DFT results

The 48 In atoms in a-InGaO (In:Ga = 2:1) (no defects, quench #7) was studied in r2SCAN (remark: not checked against measurements; a learned potential made the glass), where its standard deviation over atoms of the initial-state In 1s shift equals 0.31 eV, its lowest initial-state In 1s binding-energy shift (relative to their mean) equals -0.89 eV and its highest initial-state In 1s binding-energy shift (relative to their mean) equals 0.73 eV.